Calculated properties

[r2SCAN] NaCl-type hafnium(IV) carbide: mean atomic volume = 12 Å³/atom